Task: estimate the DFT (PBE) result for KLaPdO3 (space group C2/m) (remark: doubtful).
Answer: electron effective mass 0.45 m_0